We ran DFT-PBE on Mg$_{2}$PCl in R3m and found that its calculated E$_{g}$^dir is 0.343 eV.
We ran optB88-vdW on ScGaN2 in P4/mmm (+1.6% uniaxial strain along [110]) and found that its mean atomic volume is 10.8 Å^3/atom.
We ran DFT-PBE on In$_{2}$PtBi$_{2}$ in C2/c (+3.6% biaxial (001) strain at constant perpendicular cell length) and found that its strain energy is 23.22 meV per atom and its mean in-plane stress σ$_{∥}$ (positive = tensile) is 3.576 GPa.
We ran DFT-PBEsol on NbCo$_{2}$ in Fd-3m (remark: without LO-TO splitting) and found that its highest-frequency Γ mode without LO–TO splitting is 367 cm-1.
We ran GW (G0W0@PBE) on Y$_{2}$STe$_{2}$ in P-6m2 and found that its calculated E$_{g}$^dir is 2.438 eV.
We ran DFT-PBE on rock salt hafnium carbide (under biaxial strain of +3% in the (110) plane) and found that its ρ is 11.98 g/cm3, its mean NN distance is 2.347 Å, its minimum first-shell distance around Hf is 2.347 Å, its longest Hf–neighbour distance in the first coordination sphere is 2.398 Å and its strain perpendicular to the (110) plane is -1.435 %. Experiment gives unstrained HfC (Fm-3m) a density of 12.6 g/cm³ (298 K).
When TaNbN2 in P-6 (-1.6% biaxial strain in the (0001) plane) is calculated with DFT-PBEsol, the strain perpendicular to the (0001) plane is 0.905 %.
We ran DFT (r2SCAN) on Hf$_{4}$CN$_{3}$ in Cmmm (under biaxial strain of +1% in the (100) plane) and found that its mean atomic volume is 11.9 Å^3/atom.